Task: estimate the r²SCAN result for a sheet of Sb2SeTe2 (+1.5% uniaxial strain along a shortest lattice vector, other dimensions held) (remark: doubtful).
Answer: ionization energy 5.1 eV

Task: estimate the PBEsol result for a sheet of WMoS$_4$ (uniaxial strain ε$_{xx}$ = -0.75%, x ∥ shortest lattice vector).
Answer: ionization energy 5.8 eV

Q: What does r²SCAN give for a sheet of TiF$_3$ (titanium trifluoride) (biaxially strained in plane by -2%)?
A: The ionization energy is 5.2 eV.

Q: What does PBE give for a sheet of V$_2$MoReSeS$_7$ (at the lattice parameters of W$_2$MoReSeS$_7$) (remark: doubtful)?
A: The ionization energy is 5.5 eV.

Task: estimate the PBE+SOC result for a sheet of W2SSe3 (remark: doubtful).
Answer: ionization energy 5.2 eV

Task: estimate the PBE result for a sheet of SnSe$_2$ (tin diselenide) (biaxially strained in plane by +3%).
Answer: ionization energy 6.5 eV

Task: estimate the PBE result for a sheet of HgI$_2$ (mercuric iodide).
Answer: ionization energy 6.2 eV

Task: estimate the PBEsol result for a sheet of Al$_4$TeSe$_2$S (uniaxial ΔL/L$_0$ = +2% along the in-plane direction orthogonal to a shortest lattice vector) (remark: doubtful).
Answer: ionization energy 5.3 eV

Q: What does HSE06 give for a sheet of Mo$_2$SeTe$_3$ (in-plane uniaxial ε = +1%, ⊥ shortest lattice translation, other dimensions kept constant) (remark: doubtful)?
A: The ionization energy is 5.2 eV.

Q: What does PBE give for a sheet of AuHO2 (+1.5% uniaxial strain along a shortest lattice vector) (remark: doubtful)?
A: The ionization energy is 6.4 eV.

Q: What does PBEsol give for a sheet of Bi$_2$SeTe$_2$ (remark: doubtful)?
A: The ionization energy is 5.9 eV.

Q: What does LDA give for a sheet of Sn$_3$Ge$_5$S$_4$Se$_4$ (remark: doubtful)?
A: The ionization energy is 4.7 eV.

Task: estimate the PBEsol result for a sheet of WSe$_2$ (tungsten diselenide).
Answer: ionization energy 5.1 eV

Task: estimate the RPBE result for a sheet of HfSeTe (biaxially strained in plane by +2.4%).
Answer: ionization energy 4.9 eV

Task: estimate the PBE result for a sheet of W$_2$MoS$_6$ (uniaxial strain ε$_{xx}$ = +1.2%, x ∥ shortest lattice vector).
Answer: ionization energy 5.8 eV

Task: estimate the LDA result for a sheet of BiSbSe$_3$ (biaxially strained in plane by -1%) (remark: doubtful).
Answer: ionization energy 5.6 eV

Q: What does r²SCAN give for a sheet of CoCl2 (-1.5% uniaxial strain along a shortest lattice vector)?
A: The ionization energy is 6.9 eV.

Q: What does HSE06 give for a sheet of Zr$_2$SSe$_3$?
A: The ionization energy is 6.1 eV.

Task: estimate the HSE06 result for a sheet of BiScSTe$_2$ (biaxially strained in plane by +2%) (remark: doubtful).
Answer: ionization energy 6.5 eV

Task: estimate the r²SCAN result for a sheet of Sc$_2$BiSbSe$_4$Te$_2$ (biaxially strained in plane by +1%) (remark: doubtful).
Answer: ionization energy 4.8 eV

Q: What does r²SCAN give for a sheet of In$_4$Se$_3$S (remark: doubtful)?
A: The ionization energy is 6.3 eV.

Q: What does LAK give for a sheet of Sc$_2$Ge$_2$S$_5$?
A: The ionization energy is 6.4 eV.

Task: estimate the PBE+rVV10L result for a sheet of WMoS2Se2 (remark: doubtful).
Answer: ionization energy 5.4 eV

Q: What does AM05 give for a sheet of MnBi$_2$S$_4$ (biaxially strained in plane by -0.5%)?
A: The ionization energy is 5.4 eV.